Computed values

1. m-hafnia, complex of Ba replacing Hf and an interstitial H atom, charge 0, spin 1/2, about C1 symmetry, nucleus: Hf with 7 O at 2.00 to 2.77 Å, 2.77 Å from the atom with the most spin: HSE (remark: this charge is never the stable one; the isotropic part lacks core polarization) isotropic ¹⁷⁷Hf hyperfine coupling a -14.8 MHz, axial ¹⁷⁷Hf hyperfine coupling b (A∥ = a + 2b) 0.33 MHz
2. HfSiO4 [I41/amd], Co on Hf's site, charge 0, spin 5/2, about Cs symmetry, nucleus: Hf with 8 O at 2.08 to 2.28 Å, 3.84 Å from the atom with the most spin: PBEsol on HSE06 geometries (remark: hardly checked against measurements for such a metal; the isotropic part lacks core polarization) isotropic ¹⁷⁷Hf hyperfine coupling a -2.29 MHz, axial ¹⁷⁷Hf hyperfine coupling b (A∥ = a + 2b) -0.05 MHz
3. HfZrO4 [Pc], Sr on Hf's site, polar orthorhombic phase, Hf and Zr in alternate (001) planes, charge -1, spin 1/2, about C1 symmetry, nucleus: Hf with 7 O at 2.04 to 2.25 Å, 3.15 Å from the atom with the most spin: PBEsol on HSE06 geometries (remark: this charge is never the stable one; the isotropic part lacks core polarization) isotropic ¹⁷⁷Hf hyperfine coupling a -6.23 MHz, axial ¹⁷⁷Hf hyperfine coupling b (A∥ = a + 2b) -0.24 MHz